A neutral nickel vacancy defect (site 3 of 4) in RuNiSi in Pm, no. 6 (24 atoms per supercell, pure elements as reference) was studied in r2SCAN meta-GGA (remark: doubtful: it includes the strain energy of another functional's geometry), where its formation energy equals 1.2 eV.
A neutral phosphorus vacancy defect (site 2 of 2) in Al₅P₂As₃ in R3m, no. 160 (40 atoms per supercell, pure elements as reference) was studied in DFT (PBE) (remark: doubtful: it includes the strain energy of another functional's geometry), where its formation energy equals 3.9 eV.
Neutral interstitial silver in Ag₃As in P6₃/mmc, no. 194 (in the silver-rich limit, using a cell of 24 atoms) was studied in PET-OMAD-S (machine-learned potential), where its formation energy equals 1.5 eV.
Within DFT-LDA, neutral interstitial manganese in Mg₃MnTe₄ in P-4m2, no. 115 (32 atoms per supercell, pure elements as reference) is found to have a formation energy of 2.5 eV.
Within r2SCAN meta-GGA, the neutral hydrogen interstitial in Ga₃Al₂P₂As₃ in R3m, no. 160 (30 atoms per supercell, pure elements as reference) (remark: doubtful: it includes the strain energy of another functional's geometry) is found to have a formation energy of 2.0 eV.
A neutral S vacancy in TaMoS2Se2 in P-6m2 (24-atom cell, from the pure elements) was studied in DFT (PBE) (remark: doubtful: it includes the strain energy of another functional's geometry), where its formation energy equals 2.7 eV.
Within MACE-MPA-0 (machine-learned potential), a neutral In vacancy in delafossite CuInO2 in R-3m (28-atom cell, from the pure elements) is found to have a formation energy of 4.4 eV.
Within PET-MAD-S 1.6 (machine-learned potential), a neutral selenium vacancy defect (site 2 of 4) in a sheet of TaMo₃Se₈ (36 atoms per supercell, pure elements as reference) is found to have a formation energy of 3.0 eV.